r2SCAN+rVV10 predicts that the etch step (*Ge)2(*GeH)GeF + HF(g) + NH3(g) → (*Ge)(*GeH)GeF2 + *GeH + NH3(g) (HF breaking the Ge-Ge back bond, with NH3 as the proton's relay) on H/Ge(100)-(2×1) with H-Ge-Ge-H dimers (1.28 nm² supercell) has a length of the new Ge-F bond in the product of 1.78 Å and a length of the new Ge-H bond in the product of 1.54 Å.
PBEsol ΔSCF on r2SCAN+rVV10 geometries predicts that a surface Zr atom (bonded to 6 O, and to Cl of the adsorbate; 0.9 Å below the adsorbate-free surface's top heavy atom) beside the adsorbed product of the step MoO2Cl2 → MoO2Cl* + Cl* on clean m-ZrO2(-111) (0.75 nm⁻² coverage) (remark: its lab check passed, but had no case like this; the product may have lower forms; less sure for a transition metal in a compound) has a core-level Zr 3d5/2 binding-energy shift (relative to the substrate's own line) of 0.35 eV.
ωB97M-V//ωB97X-D3(BJ) gives gaseous IrCp(py) (name: (cyclopentadienyl)(pyridine)iridium) (remark: not checked against measurements; the ion is at best metastable; a dipole-bound anion wouldn't show in this basis) an adiabatic electron affinity (the anion is rearranged) of -0.08 eV.
transition-state theory on HSE06-D3(BJ)//r2SCAN+rVV10 gives the reaction O-H* + Ru(EtCp)2 → O-Ru(EtCp)* + EtCpH (Ru(EtCp)2 = bis(ethylcyclopentadienyl)ruthenium) at a full inhibitor layer of (dimethylamino)trimethylsilane (bound by SiMe3(NMe2) + H* → SiC3H9* + C2H7N; 2.5 per nm²) on OH-terminated α-cristobalite SiO2(101) (single silanols, 4.9 OH/nm²) (1.63 nm² supercell, gas pressure 10 Pa) (remark: not checked against measurements; a higher saddle may lie on the way; with estimated vibrations) a log10 of the net rate per site in s⁻¹, ignoring competing reactions (150 °C) of -44.7, a log10 of the net rate per site in s⁻¹, ignoring competing reactions (250 °C) of -36.8 and a log10 of the net rate per site in s⁻¹, ignoring competing reactions (350 °C) of -31.4.
PBEsol ΔSCF on r2SCAN+rVV10 geometries predicts that a Cl atom (bonded to Ti, and to Mg of the surface; one of 4 alike) of intact adsorbed TiCl4 on bare MgO (100) substrate (0.71 nm⁻² coverage) (remark: not checked against measurements; a bond of the surface opens) has a core-level Cl 2p3/2 binding-energy shift (relative to Cl bonded to Ti in gaseous TiCl4) of -2.70 eV.
PBEsol + Boltzmann transport gives fcc Cu(110) with an ordered adlayer of one H atom per primitive surface cell (primitive surface cell) (remark: the same calculation in r2SCAN missed its lab check; the layer's order was imposed; the layer has no moiré or disorder to scatter from) a diffuseness 1 - p of electron scattering (share of drift momentum lost, 0 if specular) of 0.575, an added resistivity times thickness per surface of a thick film (averaged over current directions) of 7.53 μΩ cm nm, an added resistivity times thickness per surface of a thick film (current along [1-10]) of 5.15 μΩ cm nm and an added resistivity times thickness per surface of a thick film (current along [001]) of 9.91 μΩ cm nm.
transition-state theory on rev-vdW-DF2//r2SCAN+rVV10 gives the reaction SiH4(g) + Cl* → SiH3* + HCl(g) (exchange with a surface group; the two bonds swap partners) at a surface Si atom on Si(110) surface with Cl termination (surface cell area 1.25 nm²) (remark: not checked against measurements; includes the strain of a crowded layer) a log10 of the rate of crossing the barrier in s⁻¹ (from the gas at 1 Torr, per free site, 400 °C) of -21.8, a log10 of the rate of crossing the barrier in s⁻¹ (from the gas at 1 Torr, per free site, 600 °C) of -16.2, a log10 of the rate of crossing the barrier in s⁻¹ (from the gas at 1 Torr, per free site, 800 °C) of -12.6 and a log10 of the rate of crossing the barrier in s⁻¹ (from the gas at 1 Torr, per free site, 1000 °C) of -10.1.
r2SCAN-D4//ωB97X-D3(BJ) predicts that the gas-phase dissociative ionization e⁻ + GeMe3(OH) → GeMe3⁺ + OH + 2 e⁻ (remark: not checked against measurements) has a thermochemical threshold energy at 0 K of 10.76 eV.
r2SCAN meta-GGA gives the Rh vacancy on Al-terminated CsCl-type RhAl(111) (ideal cut, lowest-energy termination) (remark: this method missed its lab check on pure metals' adatoms; this ideal face wouldn't be stable in equilibrium) a migration barrier of 2.44 eV and an activation energy of diffusion, formation plus migration (stoichiometric crystal at 300 °C) of 2.91 eV.
HSE06 ΔSCF on r2SCAN+rVV10 geometries predicts that a Hf atom (in C4H12HfO4; bonded to 4 O, and to Ge of the surface) of reacted Hf(OMe)4 (inserted into a surface Ge-Si bond) on Si0.5Ge0.5(100)-(2×1), with one H on each dimer atom (coverage 0.82 per nm²) (remark: not checked against measurements; one random arrangement of the alloy; other products may be lower; less sure for a transition metal in a compound) has a core-level Hf 4f7/2 binding-energy shift (relative to Hf bonded to 4 O in gaseous Hf(OMe)4) of -0.78 eV.
LDA on r2SCAN+rVV10 geometries predicts that a shorted capacitor of tetragonal (P4mm) PbTiO3 (001) between Ir(001) electrodes (17 cation planes thick, ending in PbO, fcc Ir strained to fit the film, abrupt single-domain model) (remark: the same calculation in r2SCAN+rVV10 missed its lab check; includes any change in the interface's bonding) has a change in the electron barrier on polarization switching (pointing away from the electrode minus toward it) of -0.14 eV.
r2SCAN-D4//ωB97X-D3(BJ) gives gaseous RhCl2⁺ (quintet, cation of: rhodium dichloride) (remark: the singlet is spin-contaminated, so the true gap may differ much; a ground state's spin is unsure) an electronic energy of the singlet relative to the quintet of 0.48 eV.
rev-vdW-DF2 with spin-orbit coupling predicts that 4-layer MoSe2 with AbA CaC AcA CaC stacking (anion positions in capital letters, lowest atomic plane first) (remark: not checked against measurements) has a share of the conduction band minimum on layer 1 from the bottom of 10 %, a share of the conduction band minimum on layer 2 from the bottom of 36 %, a share of the conduction band minimum on layer 3 from the bottom of 38 % and a share of the conduction band minimum on layer 4 from the bottom of 17 %.
ωB97M-V//ωB97X-D3(BJ) gives the gas-phase dissociation SnMeI⁺ → SnMe + I⁺ (remark: not checked against measurements) a dissociation energy at 0 K of 4.75 eV.
r2SCAN+SOC + a Boltzmann size-effect model predicts that CrB-type HfAl [Cmcm] (averaged over orientations, single crystal with fully diffuse surfaces) (remark: not checked against measurements; its bulk resistivity comes from a calculation that missed its lab check) has a square-wire resistivity at 295 K (5 nm wide) of 67.6 μΩ cm, a square-wire resistivity at 295 K (10 nm wide) of 49.4 μΩ cm, a square-wire resistivity at 295 K (20 nm wide) of 40.4 μΩ cm and a square-wire resistivity at 295 K (50 nm wide) of 35.4 μΩ cm.
transition-state theory on r2SCAN+rVV10 predicts that the reaction O-H* + HfCp(NMe2)3 → O-Hf(NMe2)3* + CpH (HfCp(NMe2)3 = (cyclopentadienyl)tris(dimethylamido)hafnium) on amorphous Si2N2O with surface coverages of 1.7 nm⁻² for NH2, 3.4 nm⁻² for OH and 3.4 nm⁻² for NH (1.18 nm² supercell, gas pressure 10 Pa) (remark: this method missed its lab check on sticking probabilities; its edge-sharing tetrahedra may be unusually reactive; one patch of a glass that a learned potential made; the slab has a lower form; with estimated vibrations) has a log10 of the net rate per site in s⁻¹, ignoring competing reactions (150 °C) of -2.6, a log10 of the net rate per site in s⁻¹, ignoring competing reactions (250 °C) of -2.7, a log10 of the net rate per site in s⁻¹, ignoring competing reactions (350 °C) of -2.8 and a log10 of the net rate per site in s⁻¹, ignoring competing reactions (450 °C) of -2.8.